Computed values

r²SCAN+rVV10 run on short-circuited capacitor of tetragonal P4mm PbZr0.5Ti0.5O3(001) with TiN(001) electrodes, 17 cation planes thick, ending in PbO, ordered alloy, rock-salt TiN strained to fit the film, abrupt single-domain model, at the interface that the polarization points away from (remark: not checked against measurements; the electrode is strained by up to 5.5%) finished: areal density of contacts between oxygen in the film and titanium in the electrode = 6.3 per nm², shortest distance from a film oxygen atom to an electrode titanium atom = 1.76 Å, ⟨d⟩ of O(film)–Ti(electrode) contacts = 1.78 Å, areal density of contacts between lead in the film and titanium in the electrode = 18.9 per nm², shortest distance from a film lead atom to an electrode titanium atom = 3.15 Å, ⟨d⟩ of Pb(film)–Ti(electrode) contacts = 3.50 Å
r²SCAN+rVV10 run on short-circuited capacitor of tetragonal P4mm PbZr0.5Ti0.5O3(001) with TiC(001) electrodes, 17 cation planes thick, ending in PbO, ordered alloy, rock-salt TiC strained to fit the film, abrupt single-domain model, at the interface that the polarization points away from (remark: not checked against measurements; the electrode is strained by up to 7.7%) finished: areal density of contacts between oxygen in the film and titanium in the electrode = 6.3 per nm², shortest distance from a film oxygen atom to an electrode titanium atom = 1.81 Å, ⟨d⟩ of O(film)–Ti(electrode) contacts = 1.83 Å, areal density of contacts between lead in the film and titanium in the electrode = 31.4 per nm², shortest distance from a film lead atom to an electrode titanium atom = 3.20 Å, ⟨d⟩ of Pb(film)–Ti(electrode) contacts = 3.53 Å
r²SCAN+rVV10 run on shorted capacitor of tetragonal (P4mm) BaTiO3 (001) on SrO-ended SrRuO3(001) and under TiN(001), 17 cation planes thick, ending in TiO2, cubic perovskite SrRuO3 and rock-salt TiN strained to fit the film, abrupt single-domain model, polarized away from the top interface, at the interface that the polarization points away from (remark: not checked against measurements; the top electrode is strained by up to 6.1%) finished: areal density of contacts between oxygen in the film and titanium in the electrode = 12.7 per nm², shortest distance from a film oxygen atom to an electrode titanium atom = 2.01 Å, ⟨d⟩ of O(film)–Ti(electrode) contacts = 2.03 Å, areal density of contacts between titanium in the film and nitrogen in the electrode = 6.4 per nm², shortest distance from a film titanium atom to an electrode nitrogen atom = 2.15 Å, ⟨d⟩ of Ti(film)–N(electrode) contacts = 2.15 Å
r²SCAN+rVV10 run on MFM capacitor at V = 0 (film: Pca21 HfO2 (001), both electrodes: TiN (111) with Ti termination), 8 cation planes thick, rock-salt TiN strained to fit the film, abrupt single-domain model, polarization counted from cubic fluorite, with 1 O removed for each outermost cation at its top interface, polarized toward the top interface, at the interface that the polarization points away from (remark: not checked against measurements) finished: areal density of contacts between oxygen in the film and titanium in the electrode = 22.9 per nm², shortest distance from a film oxygen atom to an electrode titanium atom = 2.06 Å, ⟨d⟩ of O(film)–Ti(electrode) contacts = 2.16 Å, areal density of contacts between hafnium in the film and titanium in the electrode = 28.0 per nm², shortest distance from a film hafnium atom to an electrode titanium atom = 2.90 Å, ⟨d⟩ of Hf(film)–Ti(electrode) contacts = 3.44 Å